With r2SCAN ΔSCF on r2SCAN+rVV10 geometries, we obtain for a surface Ru atom (bonded to 9 Ru, and to W of the adsorbate; 0.1 Å above the adsorbate-free surface's top heavy atom) beside reacted WCl5 (split into Cl3W (on Ru) and 2 × Cl (on Ru)) on clean Ru(0001) (0.99 nm⁻² coverage) (remark: its lab check passed, but had no case like this; other products may be lower) a core-level Ru 3d5/2 binding energy (from the Fermi level, calibrated to one measured line) of 279.98 eV, a core-level Ru 3d5/2 binding-energy shift (relative to the substrate's own line) of -0.01 eV, an initial-state part of the Ru 3d5/2 shift (relative to the substrate's own line) of -0.21 eV and a final-state (screening) part of the Ru 3d5/2 shift (relative to the substrate's own line) of 0.20 eV.